DFT results

compound  symmetry  method  result
LuScO<sub>3</sub>  P6<sub>3</sub>/mmc  r2SCAN meta-GGA  per-atom electron population of the occupied O(2p) states 5.0; O 2p-band center vs. VBM (occupied states) -2.23 eV
MgPdPtZn  I-4m2  r2SCAN meta-GGA  average Bader charge of Mg 1.62 e; average Bader charge of Pd -0.71 e; average Bader charge of Pt -1.34 e; average Bader charge of Zn 0.43 e
Ba<sub>2</sub>CeSbO<sub>6</sub>  C2/m  r2SCAN+U  local magnetic moment on Ce 0.93 Bohr magnetons
Mo<sub>4</sub>CrSi<sub>3</sub>  I4/mcm  r2SCAN meta-GGA  net magnetic moment μ 0.00 μB per atom
MgZrCoRh  F-43m  r2SCAN meta-GGA  plasma energy 3.97 eV; rms Fermi velocity ⟨v_F²⟩^(1/2) 4.87 ×10⁵ m/s; λ × ρ<sub>0</sub> 16.3 ×10⁻¹⁶ Ω m²
BaTh(PO4)2  C2  r2SCAN meta-GGA  average Bader charge of Ba 1.71 e; average Bader charge of Th 2.93 e; average Bader charge of P 3.86 e; average Bader charge of O -1.55 e
NiGaS<sub>2</sub>  R3m  r2SCAN meta-GGA  spectral reflectance R(λ) at 450 nm 25 %; spectral reflectance R(λ) at 550 nm 25 %; spectral reflectance R(λ) at 633 nm 26 %; spectral reflectance R(λ) at 650 nm 26 %
VIrAl<sub>2</sub>  Fm-3m  r2SCAN meta-GGA  CIE L* 63; a* coordinate in CIELAB color space -2; CIE 1976 b* coordinate -8; colour coordinate C* (CIELAB) 8